DFT-PBE run on L10 PdAu (remark: doubtful: it includes the strain energy of another functional's geometry) finished: ΔH_mix from the Fm-3m end members Pd and Au = -81.85 meV/atom